Computed values

MnCoZn (space group I4mm, tetragonal) | r2SCAN | formation energy from the elements -0.11 eV/atom